{"compound": "Ca2Sb2O7", "space_group": "Imma, No. 74", "experiment": "band gap = 3.9 eV (weberite)", "method": "hybrid DFT (HSE06)", "calculated max. energy gap near EF [eV]": 3.788, "calculated HOMO-LUMO gap [eV]": 3.788}
{"compound": "Cr2Ti2CN3", "space_group": "R-3m, No. 166", "method": "DFT-PBEsol", "incompressibility [GPa]": 281}
{"compound": "CdPb2SSe2", "space_group": "I4mm, No. 107", "method": "DFT (r2SCAN)", "atomic volume [Å³ per atom]": 27}
{"compound": "InTlCo3O8", "space_group": "Cm, No. 8", "method": "PET-OMat-S (machine-learned potential)", "incompressibility [GPa]": 149}
{"compound": "Al8Au4PtAg3", "space_group": "P1, No. 1", "method": "DFT (r2SCAN)", "remark": "doubtful", "D(E) averaged from about 0.4 eV below to about 0.4 eV above EF [states/eV per atom]": 0.209}
{"compound": "CuSrP", "space_group": "P-6m2, No. 187", "system": "neutral interstitial He atom, 24-atom supercell", "method": "DFT (r2SCAN)", "greatest distance moved by any host atom [Å]": 0.125}
{"compound": "ZrHf2S4Te2", "space_group": "P3m1, No. 156", "method": "r2SCAN+D3(BJ)", "length of lattice vector a [Å]": 3.740, "c lattice constant [Å]": 18.65}
{"compound": "Hf5Si3", "space_group": "P6_3/mcm, No. 193", "system": "substitutional Ru impurity at the Si site, 1 in every 12 substituted", "method": "DFT (r2SCAN)", "substitution energy E_sub [eV]": 1.6}